Compound & Symmetry & System & Theory & DOS within ~0.2 eV of E_F [states/eV per atom] \\
\hline
Be3Ni & I4/mmm & (100) surface, 6.3 Å film & DFT (r2SCAN) & 0.393 \\